According to r2SCAN, InAlP2 (P-4m2) (biaxially strained by +2% in the (001) plane) has a lattice strain perpendicular to the (001) planes of -2.148 %.